| crystal | space group | method | result |
|---|---|---|---|
| La5ScIn6 | No. 71 | r2SCAN | stiffness coefficient c44 42.4 GPa; stiffness coefficient c55 4.4 GPa; stiffness coefficient c66 38.8 GPa |
| Sr2MgRh | No. 160 | r2SCAN+rVV10 | stiffness coefficient c11 47.1 GPa; stiffness coefficient c12 32.4 GPa; stiffness coefficient c13 10.5 GPa; stiffness coefficient c33 23.2 GPa; stiffness coefficient c44 6.0 GPa; stiffness coefficient c14 1.9 GPa |
| La2In3Sn3 | No. 47 | r2SCAN | stiffness coefficient c44 31.6 GPa; stiffness coefficient c55 27.4 GPa; stiffness coefficient c66 33.3 GPa |
| BaZr2F10 | C2/c | r2SCAN | stiffness coefficient c46 -6.5 GPa |
| CH4FMgNa3O7P2 | No. 11 | r2SCAN+rVV10 | stiffness coefficient c46 -1.7 GPa |
| CaLaCrVO6 | Pc | r2SCAN+U | stiffness coefficient c11 320 GPa; stiffness coefficient c12 143 GPa; stiffness coefficient c13 136 GPa; stiffness coefficient c22 292 GPa; stiffness coefficient c23 112 GPa; stiffness coefficient c33 324 GPa |
| C12H20N14Ni | P-1 | r2SCAN+rVV10 | stiffness coefficient c24 10.7 GPa; stiffness coefficient c25 -4.6 GPa; stiffness coefficient c26 -3.3 GPa; stiffness coefficient c34 2.6 GPa; stiffness coefficient c35 3.8 GPa; stiffness coefficient c36 0.5 GPa |
| Cr2As | No. 129 | r2SCAN | stiffness coefficient c11 133 GPa; stiffness coefficient c12 50.7 GPa; stiffness coefficient c13 51.3 GPa; stiffness coefficient c33 185 GPa; stiffness coefficient c44 44.2 GPa; stiffness coefficient c66 49.3 GPa |
| Mn3WO6 | No. 148 | r2SCAN+U | stiffness coefficient c15 16.4 GPa |
| ordered Ga0.25Al1.75O3 | No. 148 | r2SCAN | stiffness coefficient c15 0.1 GPa |
| Ca2Co2GeN | No. 71 | r2SCAN | stiffness coefficient c11 171 GPa; stiffness coefficient c12 96.2 GPa; stiffness coefficient c13 27.8 GPa; stiffness coefficient c22 258 GPa; stiffness coefficient c23 14.7 GPa; stiffness coefficient c33 120 GPa |
| alpha-CdSO4 | No. 31 | r2SCAN | stiffness coefficient c11 163 GPa; stiffness coefficient c12 59.1 GPa; stiffness coefficient c13 68.9 GPa; stiffness coefficient c22 95.0 GPa; stiffness coefficient c23 28.8 GPa; stiffness coefficient c33 99.2 GPa |